Simulation summary

HSE06 predicts that interstitial hydrogen near the interface between amorphous ZrO2 and the underlying amorphous Al2O3 (2.7 Å inside a-Al2O3 from interface 1, coordinated by 1 O (q = +1) or 1 Al (q = -1)) (remark: one site in one model; this method missed its lab check) has a transition level above valence band of amorphous ZrO2 (+1/-1) of 4.13 eV, a transition level below conduction band of amorphous ZrO2 (+1/-1) of 0.93 eV, a transition level above valence band of amorphous Al2O3 (+1/-1) of 4.09 eV and a transition level below conduction band of amorphous Al2O3 (+1/-1) of 1.35 eV.
TASK gives interstitial hydrogen near the interface between amorphous ZrO2 and the underlying amorphous SiO2 (0.8 Å inside a-SiO2 from interface 1, coordinated by 1 O (q = +1) or 1 Zr (q = -1)) (remark: one site in one model; a metastable level in HSE06; the H stays a proton, with its electrons on the stack's own atoms; not converged with the cell's size; its depth differs with its charge; the same calculation in HSE06 missed its lab check) a transition level above valence band of amorphous ZrO2 (+1/0) of 4.49 eV.